Computed values

Crystal; Symmetry; Method; In 5p orbital occupancy per atom; DOS-weighted average of E − EF over occupied In 5p states [eV]; Si 3p orbital occupancy per atom; DOS-weighted average of E − EF over occupied Si 3p states [eV]
La2InSi2; P4/mbm; r2SCAN; 1.8; -2.42; 2.8; -2.47